Task: estimate the r2SCAN meta-GGA result for Pb at the bcc Mo Σ5 (210)[001] symmetric tilt GB (0.89 nm² per solute atom) (remark: not checked against measurements).
Answer: free-surface segregation energy, ΔE_seg^FS, relative to substitutional solute in bulk Mo, with the solute where cleavage leaves it (negative = segregation favored) -3.43 eV